At the r2SCAN+D4 level, Ge₂₉Se₂₇(201) surface in Cm shows a γ_surf of 0.24 J m-2.
At the r²SCAN level, Ni₂AcAs₂(001) surface in I4/mmm (NSP calculation) shows a γ_surf of 1.06 J m-2.